Computed values

According to PBEsol ΔSCF on r²SCAN+rVV10 geometries, a surface Rh atom (bonded to 9 Rh, and to O of the adsorbate; 0.1 Å above the adsorbate-free surface's top heavy atom; one of 2 alike) beside intact adsorbed acetone on clean Rh(111) (θ = 1.01 nm⁻²) has a Rh 3d5/2 BE (vs. E$_F$, one-point calibration to experiment) of 306.97 eV and a Rh 3d5/2 binding energy shift relative to the substrate peak of -0.24 eV.